Computed values

compound  case  theory  remark  result
a-SiO2 slab with 4.1 surface OH per nm²  reaction O-[C3H9Si]* + Ru(dmpd)2 → O-Ru(dmpd)* + [C3H9Si]dmpd (Ru(dmpd)2 = bis(2,4-dimethylpentadienyl)ruthenium) at a full inhibitor layer of (dimethylamino)trimethylsilane (bound by SiMe3(NMe2) + H* → SiC3H9* + C2H7N; 2.8 per nm²), 1.45 nm² cell, gas at 10 Pa  transition-state theory on r2SCAN+rVV10  not checked against measurements; from a constrained structure, not a true saddle; one patch of a glass that a learned potential made; the slab has a lower form; with estimated vibrations  log10 of the prefactor of the reaction from the adsorbed state in s⁻¹ (250 °C) 13.5; log10 of the rate constant of the reaction from the adsorbed state in s⁻¹ (250 °C) -31.7
clean (0001) facet of Ru  reaction Hf(OtBu)4 → Hf(OtBu)3* + OtBu* (Hf(OtBu)4 = tetrakis(tert-butoxo)hafnium) at a full inhibitor layer of aniline (bound by aniline → C6H6N* + ½ H2; 1.9 per nm²), 1.57 nm² cell, gas at 10 Pa  transition-state theory on r2SCAN+rVV10  not checked against measurements; with estimated vibrations  log10 of the prefactor of the reaction from the adsorbed state in s⁻¹ (250 °C) 13.1; log10 of the rate constant of the reaction from the adsorbed state in s⁻¹ (250 °C) 6.3
β-Si3N4(0001) with 6.0 OH/nm² and 6.0 NH/nm²  reaction RuCpEt(CO)2 → Ru(C5H5)Et(CO)* + CO (RuCpEt(CO)2 = dicarbonyl(cyclopentadienyl)(ethyl)ruthenium), 1.50 nm² cell, gas at 10 Pa  transition-state theory on r2SCAN+rVV10  this method missed its lab check on sticking probabilities; the slab has a lower form; with estimated vibrations  log10 of the prefactor of the reaction from the adsorbed state in s⁻¹ (250 °C) 12.5; log10 of the rate constant of the reaction from the adsorbed state in s⁻¹ (250 °C) -7.9
bare TiN(100)  reaction imidazole → N2C3H3* + H* (by N-H scission, with the H going to the surface's N), 1.16 nm² cell, gas at 10 Pa  transition-state theory on r2SCAN+rVV10  this method missed its lab check on sticking probabilities; its electronic state is in doubt; with estimated vibrations  log10 of the prefactor of the reaction from the adsorbed state in s⁻¹ (250 °C) 12.5; log10 of the rate constant of the reaction from the adsorbed state in s⁻¹ (250 °C) 5.8
clean (111) facet of Cu  reaction Ru(EtCp)2 → Ru(EtCp)* + EtCp* (Ru(EtCp)2 = bis(ethylcyclopentadienyl)ruthenium) at a full inhibitor layer of 3-hexyne (bound by hexyne → C6H9* + ½ H2; 2.7 per nm²), 1.48 nm² cell, gas at 10 Pa  transition-state theory on r2SCAN+rVV10  not checked against measurements; a surface atom is drawn up, over an unknown barrier; from a constrained structure, not a true saddle; with estimated vibrations  log10 of the prefactor of the reaction from the adsorbed state in s⁻¹ (250 °C) 13.9; log10 of the rate constant of the reaction from the adsorbed state in s⁻¹ (250 °C) -23.5
a-HfO2 slab with 6.7 surface OH per nm²  reaction O-H* + HfCp(NMe2)3 → O-Hf(C5H5)(NMe2)2* + HNMe2 (HfCp(NMe2)3 = (cyclopentadienyl)tris(dimethylamido)hafnium) at a full inhibitor layer of butylamine (bound by BuNH2 + OH* → C4H10N* + H2O; 4.2 per nm²), less one molecule per cell,, 1.19 nm² cell, gas at 10 Pa  transition-state theory on r2SCAN+rVV10  not checked against measurements; a surface atom is drawn up, over an unknown barrier; from a constrained structure, not a true saddle; one patch of a glass that a learned potential made; the top may be a constrained point on the way into the layer; with estimated vibrations  log10 of the prefactor of the reaction from the adsorbed state in s⁻¹ (250 °C) 8.1; log10 of the rate constant of the reaction from the adsorbed state in s⁻¹ (250 °C) -5.8
clean (110) facet of W  reaction Hf(NMe2)4 → Hf(NMe2)3* + NMe2* (Hf(NMe2)4 = tetrakis(dimethylamido)hafnium) at a full inhibitor layer of 1,3-dimethylimidazol-2-ylidene (bound by IMe → C5H7N2* + ½ H2; 3.4 per nm²), less one molecule per cell,, 1.48 nm² cell, gas at 10 Pa  transition-state theory on r2SCAN+rVV10  not checked against measurements; with estimated vibrations  log10 of the prefactor of the reaction from the adsorbed state in s⁻¹ (250 °C) 8.2; log10 of the rate constant of the reaction from the adsorbed state in s⁻¹ (250 °C) -9.5
a-Al2O3 slab with 7.2 surface OH per nm²  reaction O-H* + MoCl5 → O-MoCl4* + HCl at a full inhibitor layer of butylphosphonic acid (bound by BuPO3H2 + OH* → PC4H10O3* + H2O; 5.4 per nm²), 1.11 nm² cell, gas at 10 Pa  transition-state theory on r2SCAN+rVV10  not checked against measurements; from a constrained structure, not a true saddle; one patch of a glass that a learned potential made; the reference layer relaxed to a lower form; the slab has a lower form; with estimated vibrations  log10 of the prefactor of the reaction from the adsorbed state in s⁻¹ (400 °C) 10.3; log10 of the rate constant of the reaction from the adsorbed state in s⁻¹ (400 °C) -60.0